Simulation summary

With GGA-PBEsol, we obtain for AlAu4Mg3 (I4/mmm, tetragonal) a volume of 16.9 Å³ per atom.

With r²SCAN, we obtain for FeTaB2 (Pnma, orthorhombic) a density of states within about 0.4 eV of the Fermi level of 0.513 states/eV per atom.

Calculations on NiCo2Fe (I-4m2, tetragonal) with HSE12 yield a density of states within about 0.2 eV of the Fermi level of 0.304 states/eV per atom, a spin polarisation near the Fermi level of -35.32 % and a largest spin moment on one atom of 3.383 μB.

With rVV10, we obtain for VBr3 (C2/m) (spins alternating (001) planes) a volume of 27.1 Å³ per atom.

Calculations on AuCaO2 (Cmmm, orthorhombic) with SevenNet-0 (machine-learned potential) yield a lowest optical phonon at the zone centre (negative if imaginary) of 64.48 cm⁻¹.

With r²SCAN, we obtain for NiMo3W2 (Pmmm, orthorhombic) a formation energy of 0.37 eV per atom.

Calculations on SnMgS2 (P4/mmm, tetragonal) with rSCAN (remark: doubtful: it includes the strain energy of another functional's geometry) yield an energy relative to the Pmmm order of 54.55 meV/atom.

With r²SCAN, we obtain for Cu3IrTa4 (Pmmm, orthorhombic) (+0.75% uniaxial strain along [010]) a lattice constant a of 3.837 Å, a lattice constant b of 3.995 Å, a lattice constant c of 7.855 Å, a density of 15.26 g/cm³, a mean distance to the nearest neighbour of 2.741 Å and a shortest distance from Ir to its first shell of neighbours of 2.761 Å.